| compound | case | method | remark | removal energy (at the easiest site found, with any ligands taken from the surface) [eV] |
|---|---|---|---|---|
| mixed H/I-terminated Si(110), made from the one-H-per-top-Si-atom surface by replacing 2.4 H per nm² with I | removal of one surface atom as SiI(g), A = 1.25 nm² per surface cell | RPBE//r²SCAN+rVV10 | not checked against measurements; an upper bound | 4.38 |
| mixed H/Cl-terminated Ge(111), made from the one-H-per-top-Ge-atom surface by replacing 2.4 H per nm² with Cl | removal of one surface atom as GeCl2(g), A = 1.25 nm² per surface cell | rev-vdW-DF2//r²SCAN+rVV10 | not checked against measurements; an upper bound | 3.64 |